DFT results

CoIrAl2 in P4/mmm, 1 + 1 superlattice by PBEsol → spin polarization near EF 10.08 %, largest local spin magnetic moment μ_spin 0.262 μ_B
As1 Ba1 Co2 Ga1 in Cmme, 2 + 2 superlattice by PBEsol → spin polarization near EF 2.09 %, largest local spin magnetic moment μ_spin 0.252 μ_B